formula; system; theory; remark; thermochemical threshold energy at 0 K [eV]
the gas-phase ion-pair formation e⁻ + MoCp(OMe) → MoCp⁺ + OCH3⁻ + e⁻; -; CCSD(T)//ωB97X-D3(BJ); not checked against measurements; 9.32
the gas-phase dissociative electron attachment e⁻ + NbPhF4 → NbF4⁻ + Ph; -; r²SCAN-D4//ωB97X-D3(BJ); not checked against measurements; 1.48
gas-phase dissociative ionization e⁻ + SbMe2(NEt2) → SbMe(NEt2) + CH3⁺ + 2 e⁻; -; r²SCAN-D4//ωB97X-D3(BJ); not checked against measurements; 12.32
gas-phase dissociative electron attachment e⁻ + GaMe2(iPr-amd) → GaMe2 + iPr-amd⁻; iPr-amd: N,N'-diisopropylacetamidinato; PBE0-D3(BJ)//ωB97X-D3(BJ); not checked against measurements; 2.39
gas-phase ion-pair formation e⁻ + BMe2(dmp) → BMe(dmp)⁺ + CH3⁻ + e⁻; dmp: 3-dimethylaminopropyl; B2GP-PLYP-D3(BJ)//ωB97X-D3(BJ); not checked against measurements; 8.05
gas-phase ion-pair formation e⁻ + SiCl3(hfac) → SiCl3⁺ + hfac⁻ + e⁻; hfac: hexafluoroacetylacetonato; r²SCAN-D4//ωB97X-D3(BJ); not checked against measurements; 7.87
gas-phase dissociative electron attachment e⁻ + ScCl2(OtBu) → ScCl2 + OtBu⁻; -; PBE0-D3(BJ)//ωB97X-D3(BJ); not checked against measurements; 3.46
gas-phase dissociative ionization e⁻ + Pd(NH2)(hfac) → Pd(hfac) + NH2⁺ + 2 e⁻; hfac: hexafluoroacetylacetonato; B2GP-PLYP-D3(BJ)//ωB97X-D3(BJ); not checked against measurements; 13.17
gas-phase dissociative ionization e⁻ + Co(NH2)(iPr-amd) → Co(NH2) + iPr-amd⁺ (rearranged) + 2 e⁻; iPr-amd: N,N'-diisopropylacetamidinato; B2GP-PLYP-D3(BJ)//ωB97X-D3(BJ); not checked against measurements; 9.76
gas-phase dissociative ionization e⁻ + W(CO)4(PMe3) → W(CO)3(PMe3) + CO⁺ + 2 e⁻; -; r²SCAN-D4//ωB97X-D3(BJ); not checked against measurements; 16.01
the gas-phase dissociative electron attachment e⁻ + VCl3(NiPr2) → VCl2(NiPr2)⁻ + Cl; -; PBE0-D3(BJ)//ωB97X-D3(BJ); not checked against measurements; 1.58
gas-phase dissociative electron attachment e⁻ + WCl5(NMe3) → WCl4(NMe3)⁻ + Cl; -; B2GP-PLYP-D3(BJ)//ωB97X-D3(BJ); not checked against measurements; 0.84
gas-phase ion-pair formation e⁻ + Sc(SMe)3 → Sc(SMe)2⁺ + SMe⁻ + e⁻; -; PBE0-D3(BJ)//ωB97X-D3(BJ); not checked against measurements; 8.04
gas-phase dissociative electron attachment e⁻ + SnH2(NMe2)2 → SnH(NMe2)2⁻ + H; -; CCSD(T)//ωB97X-D3(BJ); not checked against measurements; 0.91
[M − Br]⁻ channel of gas-phase DEA to M = BBr3(py), yielding BBr2(py)⁻; py: pyridine; CCSD(T)//ωB97X-D3(BJ); not checked against measurements; 1.96
ion-pair process e⁻ + Mn(OH)(CO)3 → [Mn(OH)(CO)2]⁻ + [CO]⁺ + e⁻ (gas phase); -; CCSD(T)//ωB97X-D3(BJ); "not checked against measurements; some of this molecule's thresholds have a large triples correction; a ground state's spin is unsure"; 14.32
the gas-phase dissociative electron attachment e⁻ + Sc(NMe2)2(OH) → Sc(NMe2)(OH)⁻ + NMe2; -; r²SCAN-D4//ωB97X-D3(BJ); not checked against measurements; 3.02
gas-phase dissociative electron attachment e⁻ + W(C2Me2)(CO)5 → W(C2Me2)(CO)4⁻ + CO; C2Me2: 2-butyne; r²SCAN-D4//ωB97X-D3(BJ); not checked against measurements; -0.17
the gas-phase ion-pair formation e⁻ + GaMe3(py) → GaMe2(py)⁺ + CH3⁻ + e⁻; py: pyridine; r²SCAN-D4//ωB97X-D3(BJ); not checked against measurements; 7.78
gas-phase dissociative electron attachment e⁻ + Hf(iPr)(NMe2)3 → Hf(NMe2)3⁻ + iPr; -; B2GP-PLYP-D3(BJ)//ωB97X-D3(BJ); not checked against measurements; 2.87
gas-phase dissociative electron attachment e⁻ + CrO2(OH)(OiPr) → CrO2(OH)⁻ + OiPr; -; PBE0-D3(BJ)//ωB97X-D3(BJ); "not checked against measurements; the double hybrid and the other functionals disagree"; 0.29
the gas-phase dissociative ionization e⁻ + MoCl4(OH) → MoCl3(OH) + Cl⁺ + 2 e⁻; -; CCSD(T)//ωB97X-D3(BJ); "not checked against measurements; some of this molecule's thresholds have a large triples correction"; 15.13
the gas-phase dissociative ionization e⁻ + Cr(CO)5(CNMe) → Cr(CO)4(CNMe) + CO⁺ + 2 e⁻; CNMe: methyl isocyanide; ωB97M-V//ωB97X-D3(BJ); -; 15.83
gas-phase dissociative ionization e⁻ + LaH(NEtMe)2 → LaH(NEtMe)⁺ (rearranged) + NEtMe + 2 e⁻; -; ωB97M-V//ωB97X-D3(BJ); not checked against measurements; 8.48